G0W0@ωB97X-D3(BJ)//ωB97X-D3(BJ) predicts that gaseous V(SH)4 (name: tetrakis(sulfanyl)vanadium) (remark: not checked against measurements) has a binding energy of occupied level 13 (counted from the highest, with levels of like energy grouped) of 14.4 eV, a binding energy of occupied level 14 (counted from the highest, with levels of like energy grouped) of 22.2 eV and a binding energy of occupied level 15 (counted from the highest, with levels of like energy grouped) of 22.7 eV.
DFT (r2SCAN) predicts that vacancy-assisted Bi migration in Ni2Si (dinickel silicide) [Pnma, No. 62] (solute Bi substituted for Ni plus an Ni vacancy as the starting pair, whose minimum-energy configuration has Bi on the Si site, b < a < c) has a Bader charge of Bi (in the lowest state) of 0.35 e, a magnetic moment of Bi (in the lowest state) of 0 μB, a relaxation volume (in the lowest state) of 11.3 Å³, a shortest Bi-Ni distance (in the lowest state) of 2.47 Å and a shortest Bi-Si distance (in the lowest state) of 2.97 Å.
r2SCAN+rVV10 predicts that the (10-10) face of beta-Si3N4, initially pristine, after hydrogen adsorption to a coverage of 3.0 atoms per nm² (in-plane supercell area: 1.32 nm2) (remark: a rebuilt layer, which a real surface needn't reach; from a provisional projection) has a mean H-N ICOHP (added H bonded to 1 N) of -8.60 eV and a mean H-N bond order ICOBI (added H bonded to 1 N) of 0.80.
r2SCAN ΔSCF on r2SCAN+rVV10 geometries gives a Cl atom (bonded to Ta) of intact adsorbed TaCl5 on distorted cubic TaN(100) without adsorbates (surface concentration Γ = 0.65 nm⁻²) (remark: not checked against measurements; the thin slab distorts; the surface is metastable, as it has a lower form; the slab is probably too thin, so it may be 0.4 eV off) an initial-state part of the Cl 2p3/2 shift (relative to Cl bonded to Ta in gaseous TaCl5, a mean over 5 such atoms, after adding the adsorbate-free surface's work function) of -3.28 eV.
optB86b-vdW on r2SCAN geometries predicts that dissolved Ta in RhAl (rhodium aluminide) [Pm-3m, No. 221] (Δμ_i ≤ 0 and vacancy E_f ≥ 0 as the only bounds on the rich limits, no limits from other compounds) (remark: the same calculation in r2SCAN missed its lab check; this route is in doubt) has an equilibrium activation energy of diffusion by Rh vacancies, from its most stable site (Rh-rich) of 8.35 eV and an equilibrium activation energy of diffusion by Rh vacancies, from its most stable site (Al-rich) of 3.27 eV.
ωB97X-D3(BJ) predicts that the silylation channel of the gas-phase WO2Cl2 + SiHCl3 reaction leading to WO2(SiCl3)Cl + HCl has a W-Cl distance (reacting bond in the first reactant) of 2.25 Å, a W-Cl Mayer bond order (reacting bond in the first reactant) of 1.09, a Hirshfeld charge on the W in the first reactant of 0.78 e, a H-Si distance (reacting bond in the second reactant) of 1.47 Å and a H-Si Mayer bond order (reacting bond in the second reactant) of 0.94.
hybrid DFT (HSE06) predicts that Bi on Si's site next to interstitial Si in diamond cubic Si [Fd-3m] (charge 0, spin 1/2, about Cs symmetry, nucleus: Si with 4 Si at 2.32 to 2.37 Å, 5.11 Å from the atom with the most spin, mean of 2 alike) (remark: the isotropic part lacks core polarization) has an isotropic ²⁹Si hyperfine coupling a of -43.2 MHz and an axial ²⁹Si hyperfine coupling b (A∥ = a + 2b) of -3.03 MHz.
PBE0-D3(BJ)//ωB97X-D3(BJ) predicts that the reactant complex of the gas-phase protolysis Al(NH2)2F + NH3 → Al(NH2)3 + HF (singlet) (remark: not checked against measurements) has an enthalpy at 298 K relative to the separated reactants of -103.3 kJ/mol.
DFT (r2SCAN) predicts that a Zn atom (bonded to 4 O; 3.05 Å from the defect) at an O vacancy holding one H (charge +1; as H on metal; the missing O was bonded to 2 In and 2 Zn; nearest metals Zn at 1.9 Å, In at 2.1 Å, In at 2.2 Å, Zn at 2.3 Å and Zn at 3.0 Å) in amorphous In-Zn-O with In:Zn = 1:1 (remark: such values missed their lab check; a learned potential made the glass) has a quadrupole coupling C_Q of ⁶⁷Zn of 27.8 MHz and a field-gradient asymmetry η of 0.63.
LC-ωPBE-D3(BJ)/SMD//B3LYP-D4 gives the aqueous-phase reaction of HF2⁻ and NH4⁺ with the silicon cluster model SiH(OH)2-SiH3 that breaks the Si–Si bond (microsolvated by 3 additional H2O, c(preassociated etchant) = 1 mol/L, associative path) (remark: this method missed its lab check; the change with temperature is unreliable) a log10 of the Eyring rate per bond in s⁻¹ (80 °C, 1 mol/L of preassociated etchant) of -0.2.
dielectric-dependent r2SCAN hybrid on r2SCAN geometries gives Cr on Ge's site at the Lomer edge dislocation in Ge (germanium) [Fd-3m, No. 227] (Burgers vector 1/2⟨110⟩, line along ⟨110⟩, glide plane (001), core structure: 5/7 ring, one defect per 16.1 Å of line) (remark: the same calculation in r2SCAN missed its lab check in Si; an electronic state is unsure; the crystal between the cell's cores is strongly sheared) a binding energy to the dislocation (positive if they attract, Fermi level 12% of the way up the gap, charge -2 at the core and 0 in the bulk) of 0.71 eV.
r2SCAN-D4/SMD//B3LYP-D4 with no outer waters and a literature proton hydration energy predicts that the aqueous equilibrium [Sr(C4H5O6)(H2O)7]⁺ ⇌ [Sr(C4H4O6)(H2O)6] + H2O + H⁺ (ligand, in any protonation state: L-tartrate) (remark: the same calculation in ωB97M-V/SMD missed its lab check; the method's mean absolute error on like measurements is 4.0 log units) has a pKa at 25 °C of 3.5.
r2SCAN-D4//ωB97X-D3(BJ) predicts that the reactant complex of the gas-phase abstraction Cu(Me-amd) + Cl → Cu(CH3NC(CH2)NCH3) + HCl (doublet; Me-amd: N,N'-dimethylacetamidinate) (remark: not checked against measurements) has an enthalpy at 298 K relative to the separated reactants of -376.7 kJ/mol.
TASK predicts that interstitial H near the interface of amorphous Al2O3 on amorphous SiO2 (4.7 Å into the amorphous SiO2 from interface 1, bonded to 1 O at charge +1, bonded to 1 Si at charge -1) (remark: one site in one model; shallow levels aren't counted; includes a wider rearrangement of the stack) has a stable charge with the Fermi level at the VBM of amorphous Al2O3 of 1 e and a stable charge with the Fermi level at the CBM of amorphous Al2O3 of -1 e.
LC-ωPBE-D3(BJ)/SMD//B3LYP-D4 gives the aqueous cleavage of the Ge-H bond of GeH(SiH3)2-H (a cluster model of SiGe) by NH2O⁻ (3 further explicit waters, etchant at 1 mol/L, direct path with no adduct) (remark: this method missed its lab check; ωB97M-V's barriers for Ge and SiGe are far above those from measured etch rates) a Gibbs energy barrier at 25 °C (largest rise from the reactants or any minimum reached first) of 129.3 kJ/mol and a log10 of the Eyring rate per bond in s⁻¹ (25 °C, 1 mol/L of etchant) of -9.9.
DFT (r2SCAN) gives a N_O-N_O pair in rhombohedral perovskite lanthanum aluminum oxide (charge +4, C1 symmetry, atom: the other of the defect's two N, with 1 N and 2 La as neighbours) (remark: the structure may be metastable in r2SCAN) an on-site force constant (stiffest axis, with all other atoms held) of 134.2 eV/Å², an on-site force constant (middle axis, with all other atoms held) of 6.43 eV/Å² and an on-site force constant (softest axis, with all other atoms held) of 4.50 eV/Å².
DFT (r2SCAN) gives interstitial O in amorphous InGaZnO4 (at a site where it rests at charge 0 as a peroxide ion, with O bonded to Ga at 1.87 Å, Zn at 2.24 Å, and O bonded to Zn at 2.02 Å, Zn at 2.17 Å, In at 2.31 Å) (remark: a learned potential made the glass; not checked against measurements, and a related check on crystals missed; the RPA puts such levels lower in energy; one site in one model; includes a lasting rearrangement of the glass) a transition level below conduction band (0/-2) of 0.86 eV.
PBEsol on HSE06 geometries gives a V_Al-Y_Al pair in AlN (aluminium nitride) (charge -2, spin 1/2, about Cs symmetry, nucleus: N with 3 Al at 1.80 to 1.82 Å, 3.44 Å from the atom with the most spin, mean of 2 alike) an isotropic ¹⁴N hyperfine coupling a of 1.59 MHz, an axial ¹⁴N hyperfine coupling b (A∥ = a + 2b) of 1.65 MHz, a quadrupole coupling eQVzz/h of ¹⁴N of -0.49 MHz and a net spin on the atom (in its Voronoi cell) of 0.035 electrons.
DFT (r2SCAN) gives amorphous Al2O3 with one added Ti atom (defect charge 0, energetically preferred site of each cell, arithmetic mean over cells) (remark: a learned potential made the glass; charge or spin leaves the guest in some cells) a Bader charge of Ti of 1.46 e and a net spin moment of 2 μB.
r2SCAN+rVV10 predicts that a surface Ta atom (bonded to H and 10 Ta; level with the adsorbate-free surface's top heavy atom; one of 5 alike) beside reacted Si2H6 (split into H2Si2 (on Ta) and 4 × H (on Ta)) on clean Ta(110) surface (surface concentration Γ = 0.81 nm⁻²) (remark: other products may be lower) has a bond length Ta-H of 1.98 Å, a shortest bond length Ta-Ta of 2.75 Å and a longest bond length Ta-Ta of 3.26 Å.
LAK + Landauer transport predicts that Cu at the Σ5 (210)[001] symmetric tilt boundary in body-centred cubic W (substitutional at W site, 1.11 solute atoms/nm²) (remark: the same calculation in r2SCAN missed its lab check on pure metals' clean boundaries; may not be converged) has a specific resistance added to the clean boundary's of 0.070 fΩ m², a specific resistance of 1.66 fΩ m², a mean electron reflection probability of 55.3 % and a Landauer conductance per area of 0.3338 ×10¹⁵ S/m².
LAK on r2SCAN geometries gives an O atom (bonded to 3 Ga; 3.69 Å from the defect) (the lower in coupling of 2 such) at interstitial H (charge +1; as a hydroxyl; nearest metals Zn at 2.3 Å, Ga at 2.4 Å, Zn at 2.5 Å, Ga at 2.7 Å and Ga at 3.2 Å) in amorphous Ga-Zn-O with Ga:Zn = 2:1 (remark: such values missed their lab check; a learned potential made the glass; includes a lasting rearrangement of the glass) a quadrupole coupling C_Q of ¹⁷O of 4.66 MHz.
PBEsol ΔSCF on r2SCAN+rVV10 geometries gives a surface Zr atom (bonded to 6 O, and to C of the adsorbate; 1.6 Å below the adsorbate-free surface's top heavy atom) beside intact adsorbed pyrrole on monoclinic ZrO2(-111) hydroxylated to 4.5 bridged OH groups/nm² (surface concentration Γ = 0.75 nm⁻²) (remark: its lab check passed, but had no case like this; less sure for a transition metal in a compound) a core-level Zr 3d5/2 binding-energy shift (relative to the substrate's own line) of -0.21 eV.
r2SCAN on r2SCAN+rVV10 geometries gives the reaction Se-Se + CH3OH → Se-OCH3 + H-Se of one molecule with one Se-Se bond in amorphous GeSe2 (at one 2.36 Å bond picked for a low transition state, with the attacked Se bonded to 1 Ge and 1 Se, and the leaving Se to 1 Se and 1 Ge at an angle of 101° to the bond) (remark: barely checked against measurements; a learned potential made the glass; probably about 0.2 eV too low, to judge by coupled cluster on molecules; a higher saddle may lie on the way) a transition-state energy (relative to the free gas and the empty glass) of 1.68 eV and an activation barrier (from the molecule's lowest state beside the bond) of 1.70 eV.
RPBE//rev-vdW-DF2 gives Al(Me-amd) adsorbed on Al-terminated NiAl(100) (Me-amd: N,N'-dimethylacetamidinate) (remark: the same calculation in rev-vdW-DF2 missed its lab check) a formation energy (against Al(s), CH4(g), NH3(g) and H2(g)) of 3.85 eV.
hybrid DFT (HSE06) gives Au diffusing interstitially in fluorite calcium difluoride (path: the lowest for long-range travel, charge +1) (remark: not checked against measurements) a migration barrier of 0.84 eV, a migration volume (positive if pressure raises the barrier) of 10.2 Å³, a slope of the migration barrier with tensile biaxial strain in the (001) plane (minimum over orientations) of -103 meV/%, a slope of the migration barrier with tensile biaxial strain in the (001) plane (maximum over orientations) of -29 meV/%, a slope of the migration barrier with tensile strain under uniaxial stress along [110] (minimum over orientations) of -91 meV/% and a slope of the migration barrier with tensile strain under uniaxial stress along [110] (maximum over orientations) of 76 meV/%.
rev-vdW-DF2 predicts that SiH4* → SiH3* + H* on Co/Si-terminated CoSi(100) with 1.3 iPr-amd per nm² (1.56 nm² cell, iPr-amd: N,N'-diisopropylacetamidinate) (remark: the saddle has no imaginary mode on a rigid slab; the saddle is mainly another motion than the bond's breaking) has a Si-H distance in the transition state (breaking bond) of 1.92 Å, a net Bader charge on the adsorbate in the transition state of -0.15 e and a zero-point correction to the forward barrier of -0.04 eV.
HISS + transition-state theory with r2SCAN prefactors gives hydrogen interstitial (H_i) in amorphous Ga-Zn oxide with Ga:Zn = 1:1 (model 3 (162 atoms/cell)) (remark: a learned potential made the glass; the activation energy is too high, to judge by measurements) a log10 of the diffusivity's Arrhenius prefactor in cm²/s (charge +1, 100 to 400 °C) of -0.4.
DFT (r2SCAN) gives a H_i-Cl_Se pair in 2H-tungsten(IV) selenide (2H polytype, at the measured lattice, charge 0, Cs symmetry, local vibrational mode: the 3rd highest of 3, a bend or wag of H across its bonds to W and Cl) an isotope shift of the harmonic wavenumber (D in place of the defect's H) of -182.5 cm-1 and a harmonic H/D wavenumber ratio (D in place of the defect's H) of 1.384.
BEEF-vdW on rescaled rev-vdW-DF2 geometries gives Ti on one N site 2.1 Å below the TiN(100) surface (Ti moves off-site on relaxation) (remark: the same calculation in rev-vdW-DF2 missed its lab check on pure metals; metastable, as a structure with a displaced host atom lies over 1 eV lower) a substitution energy (Ti taken from solid Ti, N returned to gaseous NH3 minus 3/2 H2) of 8.71 eV.
r2SCAN-D4//ωB97X-D3(BJ) gives the gas-phase ion-pair formation e⁻ + Pt(OH)(acac) → Pt(acac)⁺ + OH⁻ + e⁻ (acac: acetylacetonato) (remark: not checked against measurements) a thermochemical threshold energy at 0 K of 8.99 eV.
DFT-PBEsol gives the band of the umbrella of CH3 bonded to Si (3 modes per cell) at the reacting site before the step O-SiMe3* + ZrCl4 → O-ZrCl3* + SiMe3Cl (earlier: SiMe3(NMe2) binds at O-H and loses NMe2 as HNMe2) on hydroxylated (101) face of α-cristobalite SiO2 with 4.9 OH nm⁻² present as single silanols (slab model with a cell area of 1.6 nm²) (remark: such values missed their lab check in r2SCAN+rVV10) a harmonic wavenumber (intensity-weighted mean) of 1216 cm-1.